DFT results

- cubic chromium (Cr) in Pm-3n, No. 223, Ni(Cr) defect (14-fold site), 1 in 32: r2SCAN meta-GGA unit-cell parameter a 4.505 Å, mean distance between the dopant and its 14 nearest neighbours 2.618 Å, change in average atomic volume -0.230 %
- cubic Rh7Co in Fm-3m, No. 225, Fe(Co) defect, 1 in 4: r2SCAN meta-GGA (remark: not the ground state) unit-cell parameter a 7.567 Å, mean distance between the dopant and its 12 nearest neighbours 2.683 Å, change in average atomic volume 0.238 %
- tetragonal CdZnSnSe4 in I-4, No. 82, Sb(Sn) defect, 1 in 5: HSE06 hybrid DFT unit-cell parameter a 5.869 Å, unit-cell parameter c 11.37 Å, mean distance between the dopant and its 4 nearest neighbours 2.637 Å, change in average atomic volume 0.727 %
- monoclinic Cd2Hg2SeTeS2 in Cm, No. 8: r2SCAN meta-GGA unit-cell parameter a 7.498 Å, cell parameter along the b axis 4.344 Å, unit-cell parameter c 14.21 Å, density ρ 6.433 g/cm^3, average nearest-neighbor distance ⟨dNN⟩ 2.616 Å, mean nearest-neighbour (NN) distance of tellurium for a coordination number of 4 2.800 Å
- tetragonal TiTaV2Ge2 in P4mm, No. 99, Sc(Ta) defect, 1 in 4: r2SCAN meta-GGA unit-cell parameter a 3.589 Å, unit-cell parameter c 7.092 Å, mean distance between the dopant and its 5 nearest neighbours 2.660 Å, change in average atomic volume 1.170 %
- chalcopyrite CuBSe2 in I-42d, No. 122: r2SCAN meta-GGA unit-cell parameter a 5.286 Å, unit-cell parameter c 9.673 Å
- orthorhombic lead(II) oxide (PbO) in P212121, No. 19, In(Pb) defect (site 2 of 2), 1 in 16: r2SCAN meta-GGA unit-cell parameter a 5.228 Å, cell parameter along the b axis 5.565 Å, unit-cell parameter c 10.85 Å, mean distance between the dopant and its 3 nearest neighbours 2.126 Å, change in average atomic volume -0.368 %
- Ta5W4Mo in P4/mmm: r2SCAN meta-GGA unit-cell parameter a 3.224 Å, unit-cell parameter c 16.12 Å
- triclinic Nb2NiS4 in P-1, No. 2: r2SCAN meta-GGA unit-cell parameter a 3.363 Å, cell parameter along the b axis 6.051 Å, unit-cell parameter c 6.552 Å, density ρ 5.358 g/cm^3, average nearest-neighbor distance ⟨dNN⟩ 2.410 Å, mean nearest-neighbour (NN) distance of nickel for a coordination number of 6 2.405 Å
- cubic yttrium hexaboride (YB6) in Pm-3m, No. 221, K(Y) defect, 1 in 4: r2SCAN meta-GGA unit-cell parameter a 4.114 Å, mean distance between the dopant and its 24 nearest neighbours 3.018 Å, change in average atomic volume 1.782 %
- monoclinic Sc6SnSe5 in C2/m, No. 12: r2SCAN meta-GGA unit-cell parameter a 6.775 Å, cell parameter along the b axis 11.77 Å, unit-cell parameter c 6.790 Å
- rhombohedral GST124 (GeSb2Te4) in R3m, No. 160, Cl(Te) defect (next to 6 Sb), 1 in 28: r2SCAN+rVV10 unit-cell parameter a 4.230 Å, unit-cell parameter c 42.73 Å, mean distance between the dopant and its 6 nearest neighbours 3.211 Å, change in average atomic volume -0.182 %
- tetragonal Fe6InGe in P4/mmm, No. 123: r2SCAN meta-GGA unit-cell parameter a 3.768 Å, unit-cell parameter c 7.337 Å, density ρ 8.327 g/cm^3, average nearest-neighbor distance ⟨dNN⟩ 2.588 Å, mean nearest-neighbour (NN) distance of indium for a coordination number of 12 2.687 Å
- monoclinic zinc diarsenide, Tl(Zn) defect (site 2 of 2), 12.5% Tl: r2SCAN meta-GGA unit-cell parameter a 9.319 Å, cell parameter along the b axis 7.724 Å, unit-cell parameter c 8.220 Å, mean distance between the dopant and its 4 nearest neighbours 2.722 Å, change in average atomic volume 3.355 %
- tetragonal ScCoFeGe2 in I-4m2, No. 119, Ni(Fe) defect, 1 in 5: r2SCAN meta-GGA unit-cell parameter a 3.861 Å, unit-cell parameter c 9.830 Å, mean distance between the dopant and its 4 nearest neighbours 2.320 Å, change in average atomic volume -0.091 %
- RbAlS2 in C2: DFT (PBEsol) unit-cell parameter a 12.20 Å, cell parameter along the b axis 7.181 Å, unit-cell parameter c 5.822 Å